Crystal & Case & Method & Remark & Shortest F(adsorbate)-Hf(surface) bond length [Å] & Shortest B(adsorbate)-O(surface) bond length [Å] & Largest change in boron-fluorine bond length on adsorption [Å] \\
\hline
BF3 on non-crystalline HfO2 with 6.7 F per nm² & coverage 0.84 per nm², intact & r2SCAN+rVV10 & one small patch, and a learned potential made the glass; the surface is metastable, as it has a lower form & 2.23 & 1.46 & 0.169 \\